Calculated properties

Ba2Bi2Te5 (P-3m1) / rVV10 / formation enthalpy: -0.63 eV/atom
CdTe2Zn (P3m1), -0.75% uniaxial strain along [11-20] / PBE / lattice constant a: 4.512 Å / unit cell dimension c: 29.89 Å / mass per unit volume: 5.487 g/cm3 / average nearest-neighbour interatomic distance: 2.747 Å / shortest center-to-vertex distance in the Zn coordination polyhedron: 2.679 Å / first-shell Zn bond distance (max.): 2.739 Å